Computed values

| Compound | Space group | Case | Theory | Remark | Result |
|---|---|---|---|---|---|
| NH3 adlayer on Si-terminated NbSi2(10-12) | - | simulation cell of 1.53 nm² in the surface plane | rev-vdW-DF2 | - | work function (0.7 per nm²) 4.39 eV; mean Bader charge per adsorbate (0.7 per nm²) 0.05 e |
| an adlayer of atomic I on Hf/N-terminated HfN(100) | - | 1.03 nm² cell | rev-vdW-DF2 | the program warned about an electronic state | work function (1.0 per nm²) 3.80 eV; mean Bader charge per adsorbate (1.0 per nm²) -0.68 e; work function (1.9 per nm²) 4.26 eV; mean Bader charge per adsorbate (1.9 per nm²) -0.64 e; work function (2.9 per nm²) 4.64 eV; mean Bader charge per adsorbate (2.9 per nm²) -0.60 e |
| Ru | P63/mmc | free-standing 0.68 nm thick (11-20) film, 5 atomic layers | PBEsol on rescaled r²SCAN geometries | this method missed its lab check on elements' work functions | work function 4.56 eV |
| an adlayer of atomic Sc on Sc/Si-terminated ScSi(010) (axes c < a < b) | - | 1.16 nm² cell | rev-vdW-DF2 | at best metastable in rev-vdW-DF2; the program warned about an electronic state | work function (12.0 per nm²) 3.33 eV |
| Al(CH3) on W(110) | - | simulation cell of 1.14 nm² in the surface plane | rev-vdW-DF2 | a forced packing, past saturation | work function (11.4 per nm²) 4.57 eV; mean Bader charge per adsorbate (11.4 per nm²) 0.61 e; work function (12.3 per nm²) 4.20 eV; mean Bader charge per adsorbate (12.3 per nm²) 0.66 e |
| adlayer of MoCp on Mo/N-terminated β-Mo2N(001) | - | simulation cell of 1.62 nm² in the surface plane | rev-vdW-DF2 | - | work function (0.6 per nm²) 3.97 eV; mean Bader charge per adsorbate (0.6 per nm²) 0.26 e; work function (1.9 per nm²) 3.59 eV; mean Bader charge per adsorbate (1.9 per nm²) 0.02 e; work function (3.1 per nm²) 3.55 eV; mean Bader charge per adsorbate (3.1 per nm²) 0.02 e |
| adlayer of tmeda on Ni-terminated δ-Ni2Si(100) (axes b < a < c) | - | 1.57 nm² cell, tmeda: tetramethylethylenediamine | rev-vdW-DF2 | - | work function (0.6 per nm²) 3.73 eV; mean Bader charge per adsorbate (0.6 per nm²) 0.17 e; work function (1.3 per nm²) 2.93 eV; mean Bader charge per adsorbate (1.3 per nm²) 0.10 e; work function (1.9 per nm²) 2.69 eV; mean Bader charge per adsorbate (1.9 per nm²) 0.04 e |
| TiSi | Pnma | isolated 0.5 nm thick (001) slab, 8 layers of atoms, each face ending in silicon and titanium, cut 1.13 Å above the Si/Ti layer beneath | r2SCAN | this method missed its lab check on elements' work functions | work function 4.09 eV |
| Os | P63/mmc | free-standing 0.95 nm diameter [10-10] nanowire, 24 atoms per repeat | PBEsol on rescaled r²SCAN geometries | this method missed its lab check on elements' work functions | work function 4.76 eV |
| H-adsorbed Rh(111) (θ = 16.1 H/nm², initially adsorbate-free surface) | - | lateral cell area of 0.75 nm² | rev-vdW-DF2//r²SCAN+rVV10 | r2SCAN+rVV10 missed its lab check on level shifts; r2SCAN+rVV10's magnetism here may be an artefact | work function 5.35 eV; change in work function from the unmodified surface -0.09 eV |
| an adlayer of CH3C on Ni/Si-terminated NiSi(010) (axes b < a < c) | - | 1.16 nm² cell | rev-vdW-DF2 | the surface itself rearranges | work function (8.7 per nm²) 3.79 eV; mean Bader charge per adsorbate (8.7 per nm²) -1.29 e; work function (11.3 per nm²) 3.53 eV; mean Bader charge per adsorbate (11.3 per nm²) -1.26 e |
| adlayer of Cp on Si-terminated C54-TiSi2(111) | - | simulation cell of 1.82 nm² in the surface plane | rev-vdW-DF2 | the surface itself rearranges; at best metastable in rev-vdW-DF2 | work function (5.5 per nm²) 4.30 eV; mean Bader charge per adsorbate (5.5 per nm²) -0.60 e |
| C6H6 on Mo(110) | - | simulation cell of 1.75 nm² in the surface plane | rev-vdW-DF2 | - | work function (0.6 per nm²) 4.39 eV; mean Bader charge per adsorbate (0.6 per nm²) -0.87 e; work function (1.1 per nm²) 4.02 eV; mean Bader charge per adsorbate (1.1 per nm²) -0.92 e; work function (1.7 per nm²) 3.73 eV; mean Bader charge per adsorbate (1.7 per nm²) -0.98 e |
| pseudomorphic Ir overlayer on Cu(100) | - | film thickness of 2 monolayers | r²SCAN+rVV10 | - | work function 6.08 eV; shortest distance from the first layer to substrate Cu 2.67 Å; Bader charge per atom of the first layer -0.11 e; magnitude of the top layer's Hirshfeld spin moment per atom 0.00 μB; top layer's d-band centre relative to the Fermi level -2.51 eV |
| (0001) facet of Ti5Si3, Si/Ti-terminated, with adsorbed CHC | - | simulation cell of 1.44 nm² in the surface plane | rev-vdW-DF2 | the surface itself rearranges; a forced packing, past saturation; the program warned about an electronic state | work function (9.0 per nm²) 4.19 eV; mean Bader charge per adsorbate (9.0 per nm²) -1.71 e |
| pseudomorphic Ta overlayer on Pd(111) | - | film thickness of 2 monolayers | r²SCAN+rVV10 | the program warned about an electronic state; the slab's magnetism may be an artefact | work function 5.36 eV; shortest distance from the first layer to substrate Pd 2.74 Å; Bader charge per atom of the first layer 0.44 e; magnitude of the top layer's Hirshfeld spin moment per atom 0.00 μB; top layer's d-band centre relative to the Fermi level 1.04 eV |
| an adlayer of N(CH3)2 on N/Ti-terminated TiN(100) | - | 1.07 nm² cell | rev-vdW-DF2 | a forced packing, past saturation | work function (6.5 per nm²) 3.31 eV; mean Bader charge per adsorbate (6.5 per nm²) -0.48 e |
| S-adsorbed Cu(110) (θ = 1.4 S/nm², initially adsorbate-free surface) | - | lateral cell area of 0.72 nm² | RPBE//r²SCAN+rVV10 | r2SCAN+rVV10 missed its lab check on level shifts | work function 4.50 eV; change in work function from the unmodified surface 0.20 eV |
| pseudomorphic V overlayer on Ni(111) | - | film thickness of 3 monolayers | r²SCAN+rVV10 | - | work function 5.73 eV; shortest distance from the first layer to substrate Ni 2.51 Å; Bader charge per atom of the first layer 0.29 e; magnitude of the top layer's Hirshfeld spin moment per atom 0.00 μB; top layer's d-band centre relative to the Fermi level 0.72 eV |
| AlNi | Pm-3m | isolated 1.29 nm thick (100) slab, 9 atomic planes, top and bottom surfaces terminated by aluminum | PBEsol on rescaled r²SCAN geometries | this method missed its lab check on elements' work functions | work function 3.96 eV |
| F overlayer of adatoms on Si-terminated TaSi2(10-12) | - | simulation cell of 1.53 nm² in the surface plane | rev-vdW-DF2 | the surface itself rearranges; may be far too high, as forms that rebuild the surface were set aside | work function (15.7 per nm²) 6.37 eV; mean Bader charge per adsorbate (15.7 per nm²) -0.85 e; work function (19.6 per nm²) 6.66 eV; mean Bader charge per adsorbate (19.6 per nm²) -0.84 e |
| pseudomorphic Cu overlayer on Zn(0001) | - | film thickness of 3 monolayers | r²SCAN+rVV10 | - | work function 4.84 eV; shortest distance from the first layer to substrate Zn 2.57 Å; Bader charge per atom of the first layer -0.04 e; magnitude of the top layer's Hirshfeld spin moment per atom 0.00 μB; top layer's d-band centre relative to the Fermi level -2.48 eV |
| pseudomorphic Al overlayer on W(100) | - | film thickness of 2 monolayers | r²SCAN+rVV10 | the slab's magnetism may be an artefact | work function 4.32 eV; shortest distance from the first layer to substrate W 2.67 Å; Bader charge per atom of the first layer 1.09 e; magnitude of the top layer's Hirshfeld spin moment per atom 0.00 μB |
| MoP | P-6m2 | unsupported nanowire of diameter 0.44 nm with its axis along [10-10], made, modeled as a periodic Mo3P3 cell of 6 atoms | RPBE on rescaled r²SCAN geometries | this method missed its lab check on elements' work functions; partly reconstructed from the ideal cut | work function 4.43 eV |